Simulation summary

aqueous conversion of [Sb(SO4)(OH)(H2O)2] (seesaw, singlet, ligand bound by 1 sulfuryl O) to [Sb(HSO4)(OH)2(H2O)] (seesaw, singlet, ligand bound by 1 sulfuryl O, protonated at sulfuryl O), balanced by liquid water; ligand, in any protonation state: sulfate; ωB97M-V/SMD//B3LYP-D4 with no outer waters (remark: not checked against measurements); change in standard Gibbs free energy at 25 °C -3.3 kJ mol⁻¹
amorphous indium gallium zinc oxide with an atomic ratio of In:Ga:Zn = 5:1:3, In atom (bonded to 6 O; to 5 O without the defect; 2.98 Å from the defect) at interstitial H (charge +1; as a hydroxyl; nearest metals In at 2.5 Å, In at 2.5 Å, In at 3.0 Å, In at 3.0 Å and In at 3.0 Å); r²SCAN (remark: not checked against measurements; a learned potential made the glass; without the cell's charged background, about 0.2 eV higher per unit of positive charge; with the core hole its sign may differ); ΔEB(In 1s, initial state) with respect to the pristine-film In average -0.39 eV; defect-induced initial-state shift in the In 1s binding energy of the same atom -0.01 eV